Calculated properties

bare Ru(0001), C atom (bonded to 3 H and N; one of 4 alike) of intact adsorbed Hf(NEtMe)4, coverage 0.63 per nm² by r2SCAN+rVV10 → minimum C–H bond length 1.09 Å, C-H bond length (max) 1.12 Å, bonded C–N distance 1.46 Å, height relative to the topmost heavy atom of the surface before adsorption 2.8 Å
(101)-oriented α-cristobalite SiO<sub>2</sub> with a single-silanol surface concentration of 4.9 × 10¹⁴ cm⁻², C atom (in C6H19N3OTa; bonded to 3 H and N; one of 6 alike) of the adsorbed product of the step O-Ta(NMe2)4* + H2O → O-Ta(NMe2)3(OH)* + HNMe2 (earlier: Ta(NMe2)5 binds at O-H and loses NMe2 as HNMe2), adsorbate coverage of 0.61 per nm² by r2SCAN+rVV10 (remark: the product may have lower forms) → minimum C–H bond length 1.09 Å, C-H bond length (max) 1.10 Å, bonded C–N distance 1.45 Å, height relative to the topmost heavy atom of the surface before adsorption 3.5 Å
hydroxylated monoclinic HfO<sub>2</sub>(-111) surface (2.3 terminal OH/nm², 2.3 bridging OH/nm²), C atom (bonded to 3 H and Ga; C-Ga 1.99 Å; one of 2 alike) of intact adsorbed GaMe3, adsorbate coverage of 0.76 per nm² by r2SCAN+rVV10 → minimum C–H bond length 1.09 Å, C-H bond length (max) 1.10 Å, height relative to the topmost heavy atom of the surface before adsorption 1.0 Å
Si(100)-(2×1), with one OH and one H on each dimer, and every OH on the same side of the row, C atom (bonded to 3 H and N; one of 8 alike) of intact adsorbed Zr(NMe2)4, coverage 0.85 per nm² by r2SCAN+rVV10 (remark: at best metastable, as a reacted form is lower) → minimum C–H bond length 1.09 Å, C-H bond length (max) 1.10 Å, bonded C–N distance 1.46 Å, height relative to the topmost heavy atom of the surface before adsorption 0.9 Å